Simulation summary

With PET-OMat-S (machine-learned potential), we obtain for intermetallic Ti<sub>4</sub>CrNi<sub>3</sub> [P4/mmm] a shear modulus (Hill average) of 32.32 GPa, a Young's modulus (Hill average) of 90.43 GPa, an elastic constant C11 of 181.0 GPa, an elastic constant C12 of 131.4 GPa, an elastic constant C13 of 138.1 GPa and an elastic constant C33 of 167.2 GPa.
With PET-OMat-S (machine-learned potential), we obtain for Mo<sub>3</sub>MnIn<sub>2</sub>C<sub>2</sub> (molybdenum manganese indium carbide) [P3m1] a shear modulus (Hill average) of 79.82 GPa, a Young's modulus (Hill average) of 204.3 GPa, an elastic constant C11 of 256.1 GPa, an elastic constant C12 of 104.0 GPa, an elastic constant C13 of 99.68 GPa and an elastic constant C33 of 271.7 GPa.
With MACE-MPA-0 (machine-learned potential), we obtain for BaCuOS [Pmmm] a shear modulus (Hill average) of 25.35 GPa, a Young's modulus (Hill average) of 67.58 GPa, a Poisson's ratio (Hill average) of 0.333, a longitudinal speed of sound in a polycrystal of 4.503 km/s, a transverse speed of sound in a polycrystal of 2.254 km/s and an elastic Debye temperature of 274.1 K.
Calculations on W2Ru7Ni [P3m1] with SevenNet-0 (machine-learned potential) yield a shear modulus (Hill average) of 29.97 GPa, a Young's modulus (Hill average) of 86.68 GPa, an elastic constant C11 of 328.9 GPa, an elastic constant C12 of 281.0 GPa, an elastic constant C13 of 227.2 GPa and an elastic constant C33 of 303.1 GPa.